Simulation summary

compound  case  functional  E_⊥ of the departing fragment at 115.91 fs [eV]  E_⊥ of the departing fragment at 140.32 fs [eV]  E_⊥ of the departing fragment at 167.04 fs [eV]  E_⊥ of the departing fragment at 197.45 fs [eV]  E_⊥ of the departing fragment at 236.13 fs [eV]  E_⊥ of the departing fragment at 278.13 fs [eV]
m-HfO₂(001), bare and reconstructed, then with O replaced by 2 Br at 0.9 per nm²  recoil ejection of HfBr from the surface, outward-normal kick to the whole HfBr group incl. shared ligands, 5 Hf-O and 2 Br-Hf bonds to the surface, Hf 1.92 Å below the highest atom, 1.06 nm² cell, 0 K, one trajectory, 20.49 eV recoil, departing fragment = kicked atoms plus ligands that stayed on them, minus any that broke away  r²SCAN molecular dynamics  6.18  5.08  4.07  2.83  1.80  1.49